DFT results

Task: estimate the r2SCAN meta-GGA result for an O interstitial defect (O_i) in Zr2Sn in P-62m.
Answer: single-atom oxygen binding energy in the host 4.63 eV, relaxation volume Ω_rel of an interstitial oxygen atom 5.1 Å³ and total magnetic moment of the cell with one extra O atom relative to the pristine cell 0.00 μB

Q: What does r2SCAN+U give for a (150)-oriented surface of CuMg4O5 in Pnnm?
A: The ionization potential (IP) is 4.8 eV.

Q: What does r2SCAN+rVV10 give for a (10-2)-oriented surface of SbAs3Se6 in P2_1/m (remark: about 0.4 eV more on a face of like energy)?
A: The semilocal EA is 4.25 eV and the VBM depth below vacuum (semi-local functional) is 4.88 eV.

Q: What does r2SCAN+rVV10 give for hafnium nickel stannide half-Heusler?
A: The formation energy is -0.7 eV/atom.

Task: estimate the r2SCAN meta-GGA result for YZrN2 in R-3m.
Answer: mass density 6.57 g cm⁻³, cohesive energy (E_coh) 6.82 eV/atom and N(E_F) 0.233 per eV per atom

Q: What does HSE06 with spin-orbit coupling give for chalcopyrite copper gallium ditelluride?
A: The difference between the direct and fundamental band gaps (HSE06+SOC) is 0.00 eV and the HSE06 band gap reduction due to spin-orbit coupling is 0.25 eV.

Task: estimate the r2SCAN+rVV10 result for Lu2O2Se in I4/mmm.
Answer: mass density 9.37 g cm⁻³, decomposition energy ΔE_d (compound minus competing phases) 66 meV per atom and cohesive energy (E_coh) 6.86 eV/atom

Q: What does r2SCAN+rVV10 give for (H3O)8NiSn3Cl24·32H2O in P-1?
A: The decomposition energy ΔE_d (compound minus competing phases) is 12 meV per atom and the cohesive energy (E_coh) is 3.41 eV/atom.

Task: estimate the r2SCAN meta-GGA result for MgVOsIr in P4mm (remark: the magnetic order is undecided).
Answer: net magnetic moment μ 0.0 μ_B/atom

Task: estimate the r2SCAN meta-GGA result for Ba4Ga3TcO12 in Im-3m.
Answer: mass density 6.79 g cm⁻³, decomposition energy ΔE_d (compound minus competing phases) 71 meV per atom and cohesive energy (E_coh) 5.23 eV/atom

Task: estimate the r2SCAN meta-GGA result for Zr3Pt in Pm-3n.
Answer: mass density 9.66 g cm⁻³, cohesive energy (E_coh) 6.29 eV/atom and N(E_F) 1.209 per eV per atom

Task: estimate the HSE06 hybrid DFT result for La12Nb3ReO28 in Pm (remark: the magnetic order is undecided).
Answer: maximum atomic magnetic moment μ_max 0.86 μB and spontaneous magnetization 0.04 T

Q: What does r2SCAN+U give for Rb2Fe2SnSi5O16 in P1?
A: The maximum atomic magnetic moment μ_max is 3.83 μB, the spontaneous magnetization is 0.00 T and the magnetic energy difference ΔE = E_other − E_FM (lowest-energy other order) is -5 meV per magnetic atom.

Task: estimate the r2SCAN+rVV10 result for Na2LuBiTe4 in P2/m.
Answer: volume per atom 31 A^3/atom

Q: What does r2SCAN+rVV10 give for InSe3 in P1?
A: The volume per atom is 29 A^3/atom.

Q: What does a learned potential, on a structure that the potential relaxed and DFT didn't give for Ga2Ti5O3 in P3m1?
A: The volume of the MLFF-optimized structure without DFT optimization is 13.12 A^3/atom, the E_f (MLIP energy and geometry, not DFT-relaxed) is -1.626 eV/atom and the MLIP energy above competing phases (MLIP-relaxed structure, no DFT relaxation) is 248 meV per atom.

Task: estimate the PBEsol, at the ground state's structure result for Y2BeAlBO7 in P2_1.
Answer: estimated E_C − E_5d(Ce³⁺) 0.72 eV

Q: What does r2SCAN meta-GGA give for K2HfO3 in Pnma?
A: The formation energy is -2.7 eV/atom.

Q: What does r2SCAN meta-GGA give for NaCu3S2 in I-42d?
A: The formation energy is -0.5 eV/atom.

Task: estimate the r2SCAN meta-GGA result for Hf12Re5Os4Au5 in Cmmm.
Answer: volume per atom 18 A^3/atom

Task: estimate the r2SCAN+rVV10 result for Zn3Al2Sn3As8 in I-43m.
Answer: net magnetic moment μ 0.0 μ_B/atom

Task: estimate the r2SCAN meta-GGA result for Si7C in P-43m.
Answer: shear modulus G 82 GPa and elastic modulus 198 GPa

Task: estimate the r2SCAN+U result for ferberite (ferrous tungstate) in P2/c.
Answer: mass density 7.46 g cm⁻³ and decomposition energy ΔE_d (compound minus competing phases) -78 meV per atom
In experiments on it, the density is 7.52 g/cm³ (ferberite, monoclinic, X-ray).

Q: What does r2SCAN meta-GGA give for a (100)-oriented surface of TaW2Co2NiB3 in P2_1/c (NM calculation)?
A: The electron work function is 4.9 eV.

Task: estimate the DFT (PBEsol) result for Ba3Ga3VSi2O14 in P321.
Answer: B_0 101 GPa

Q: What does r2SCAN+rVV10 give for Sr3CuAsTe2 in P63/mmc?
A: The net magnetic moment μ is 0.0 μ_B/atom.

Task: estimate the DD-RSH-CAM with spin-orbit coupling result for ordered Hf0.5Zr0.5O2 in P2_1.
Answer: calculated band gap 6.4 eV

Q: What does r2SCAN meta-GGA give for Mg5Pd6Si in Cmmm?
A: The net magnetic moment μ is 0.0 μ_B/atom.

Task: estimate the r2SCAN+U result for Li4Fe3Cr3V2O16 in P-1.
Answer: shear modulus G 67 GPa and elastic modulus 169 GPa

Q: What does r2SCAN meta-GGA give for a (110)-oriented surface of Nb6O in P4_2/mnm?
A: The E_surf is 2.4 J/m^2.

Q: What does r2SCAN+rVV10 give for KLiAgSbSeS3 in P1?
A: The net magnetic moment μ is 0.0 μ_B/atom.

Q: What does HSE06 hybrid DFT give for ThW6S8 in R-3?
A: The calculated band gap is 1.3 eV.